Computed values

We ran r²SCAN on Hf2ZrSi (Cmcm) and found that its elastic stiffness C11 is 195 GPa, its elastic stiffness C12 is 72.8 GPa, its elastic stiffness C13 is 99.8 GPa, its elastic stiffness C22 is 218 GPa, its elastic stiffness C23 is 77.6 GPa and its elastic stiffness C33 is 225 GPa. We ran r²SCAN+U on AlNi$_2$Ac$_3$O$_9$ (P$\bar{3}$m1, No. 164) and found that its formation energy is -2.87 eV/atom. When Zn$_3$PtSr$_4$ (Pmm2, No. 25) is calculated with r²SCAN, the average volume per atom is 29.9 Å³/atom. When GaFeCsF$_6$ (Imma, No. 74) is calculated with r²SCAN+U, the energy above hull (E$_{hull}$) is 0.0 meV atom⁻¹ and the density ρ is 4.41 g/cc. When ZrMgLa$_2$O$_6$ (R$\bar{3}$, No. 148) is calculated with r²SCAN, the ∂E$_g$/∂p is 4.7 meV/GPa, the calculated band-gap deformation potential dE_g/d ln V is -0.69 eV, the calculated derivative of the smallest direct gap with respect to ln V is -0.61 eV and the K is 148 GPa. We ran r²SCAN on IrTi$_6$N$_4$ (Cmcm, No. 63) and found that its Ti 3d projected DOS at the Fermi level (states/eV per Ti atom) is 0.74, its Ir 5d projected DOS at the Fermi level (states/eV per Ir atom) is 0.37 and its N 2p projected DOS at the Fermi level (states/eV per N atom) is 0.086. We ran r²SCAN on V6CoGe (Pm-3) and found that its formation energy is -0.23 eV/atom. When CuBi$_5$S$_8$ (C2, No. 5) is calculated with r²SCAN, the bulk modulus divided by modulus of rigidity is 1.97, the v$_l$ is 3.37 km s⁻¹, the transverse sound velocity is 1.85 km s⁻¹, the Debye-averaged speed of sound is 2.06 km s⁻¹, the T$_D$ is 211 K and the minimum phonon thermal conductivity is 0.46 W/m·K. We ran r²SCAN+rVV10 on C$_4$H$_{10}$CdN$_6$OS$_2$ (P2/c, No. 13) and found that its elastic stiffness C46 is -1.1 GPa. When ZrW2O8 (P-3m1) is calculated with r²SCAN+rVV10, the nearest-neighbour bond length d(W–O) is 1.72 Å and the nearest-neighbour bond length d(Zr–O) is 2.08 Å. We ran r²SCAN on Al$_3$Fe$_4$Si (P4/mmm, No. 123) and found that its B$_0$ is 166 GPa. When Ga$_3$AgLa$_3$ (C2/m, No. 12) is calculated with r²SCAN, the mean Bader effective charge Q$_B$ of La is 1.33 e, the mean Bader effective charge Q$_B$ of Ag is -0.85 e and the mean Bader effective charge Q$_B$ of Ga is -1.05 e. We ran r²SCAN on RbYTe$_2$O$_6$ (Pnma, No. 62) and found that its bulk modulus divided by modulus of rigidity is 1.29, its v$_l$ is 3.40 km s⁻¹, its transverse sound velocity is 2.10 km s⁻¹, its Debye-averaged speed of sound is 2.31 km s⁻¹, its T$_D$ is 262 K and its minimum phonon thermal conductivity is 0.61 W/m·K. We ran r²SCAN+U+rVV10 on CsK2MnBr5 (I4/mcm) and found that its average volume per atom is 33.5 Å³/atom. We ran r²SCAN on CaAgZn11 (C2/m) and found that its nearest-neighbour Zn–Zn distance is 2.55 Å, its nearest-neighbour bond length d(Ag–Zn) is 2.58 Å and its nearest-neighbour bond length d(Ca–Zn) is 3.17 Å. When Tl2CuRhBr6 (Fm-3m) is calculated with r²SCAN+rVV10, the maximum bromine nuclear quadrupole resonance (NQR) frequency is 162 MHz. We ran r²SCAN+rVV10 on LaSr$_5$Te$_6$ (C2/m, No. 12) and found that its nearest-neighbour bond length d(La–Te) is 3.26 Å and its nearest-neighbour bond length d(Sr–Te) is 3.31 Å. When YZn3 (Pnma) is calculated with r²SCAN, the ρ × λ (worst axis) is 25.3 ×10⁻¹⁶ Ω m². We ran r²SCAN+U on IrMnZnO$_6$ (P$\bar{3}$1c, No. 163) and found that its basal-plane hole effective mass is 3.2 m0 and its hole mass parallel to the c-axis is 5.4 m0. When Cu$_5$Hf$_3$ (P4/mmm, No. 123) is calculated with r²SCAN, the formation energy is -0.13 eV/atom. When ZnNiMg (Imma, No. 74) is calculated with r²SCAN (remark: metallic, and in good metals electrons carry most of the heat), the electronic part of the thermal conductivity at room temperature derived from the electrical resistivity via the W–F law is 91 W/m·K, the bulk modulus divided by modulus of rigidity is 1.93, the v$_l$ is 5.59 km s⁻¹, the transverse sound velocity is 3.10 km s⁻¹, the Debye-averaged speed of sound is 3.45 km s⁻¹, the T$_D$ is 425 K and the minimum phonon thermal conductivity is 1.1 W/m·K. We ran r²SCAN on Ti$_4$ZrSe$_8$ (R$\bar{3}$m, No. 166) and found that its 4d-projected electron count per Zr site in the occupied bands is 2.9, its 3d-projected electron count per Ti site in the occupied bands is 2.8, its DOS-weighted average of E − E$_F$ over occupied Ti 3d states is -2.80 eV, its 4p-projected electron count per Se site in the occupied bands is 4.6 and its DOS-weighted average of E − E$_F$ over occupied Se 4p states is -3.73 eV. We ran r²SCAN on Hf3NiAl2C (Fd-3m) and found that its unscreened intraband plasma energy is 1.53 eV, its lowest bulk plasmon energy is 17.51 eV, its localized surface plasmon resonance quality factor −ε$_1$/ε$_2$ at 633 nm is 0.05, its opaque-surface solar absorptance α$_{sol}$ is 45 %, its visible light transmittance of a 10 nm film is 25 % and its mean interband ε″ (800–2500 nm) is 36. We ran r²SCAN+rVV10 on InKSiSe$_2$S (C2/m, No. 12) and found that its electron effective mass for density of states calculations is 1.5 m0, its N$_c$ at room temperature is 4.7e+19 cm⁻³, its ΔE to next CB is 0.68 eV, its hole effective mass is 0.82 m0, its DOS effective mass m*$_{DOS}$ (holes) is 2.6 m0 and its effective density of states in the valence band at room temperature is 1e+20 cm⁻³. We ran r²SCAN on GaCuNi$_2$Sc$_4$ (R$\bar{3}$m, No. 166) and found that its Ni-site V$_{zz}$ is -0.16 ×10²¹ V/m², its EFG asymmetry (Ni) is 0.00, its absolute value of the nuclear quadrupole coupling constant of nickel is 0.633 MHz, its maximum nickel nuclear quadrupole resonance (NQR) frequency is 0.316 MHz, its Cu-site V$_{zz}$ is 0.09 ×10²¹ V/m² and its EFG asymmetry (Cu) is 0.00. When GaTi$_3$C (Cmmm, No. 65) is calculated with r²SCAN, the d ln M/d ln V is 1.34 and the K is 148 GPa. We ran r²SCAN on PdHoLaSe$_3$ (P2$_1$/m, No. 11) and found that its average volume per atom is 24.2 Å³/atom. We ran r²SCAN on PdCoSc$_2$ (Fm$\bar{3}$m, No. 225) and found that its Sc 3d projected DOS at the Fermi level (states/eV per Sc atom) is 0.43, its Co 3d projected DOS at the Fermi level (states/eV per Co atom) is 0.21 and its Pd 4d projected DOS at the Fermi level (states/eV per Pd atom) is 0.14. We ran r²SCAN+U on FeBiO$_3$ (R$\bar{3}$, No. 148) and found that its Fe spin moment magnitude (with SOC) is 4.01 Bohr magnetons. When Th2CuAuAl6 (P4mm) is calculated with r²SCAN, the interband contribution to ε$_2$ at 0.5 eV is 83, the interband contribution to ε$_2$ at 0.75 eV is 47, the interband contribution to ε$_2$ at 1 eV is 43, the interband contribution to ε$_2$ at 1.25 eV is 39, the interband contribution to ε$_2$ at 1.5 eV is 31 and the interband contribution to ε$_2$ at 2 eV is 23. We ran r²SCAN on Zn$_9$Au$_4$Ca (I4/mcm, No. 140) and found that its mean Bader basin volume V$_{Bader}$ of Ca is 15.7 Å3, its mean Bader basin volume V$_{Bader}$ of Au is 23.7 Å3 and its mean Bader basin volume V$_{Bader}$ of Zn is 13.9 Å3. When Cr$_4$InCuSe$_8$ (F$\bar{4}$3m, No. 216) is calculated with r²SCAN, the 3d-projected electron count per Cu site in the occupied bands is 9.7, the band center ε_3d − E$_{VBM}$ of occupied Cu states is -1.60 eV, the 5s-projected electron count per In site in the occupied bands is 1.0, the band center ε_5s − E$_{VBM}$ of occupied In states is -6.92 eV, the 5p-projected electron count per In site in the occupied bands is 1.6 and the 3d-projected electron count per Cr site in the occupied bands is 4.7.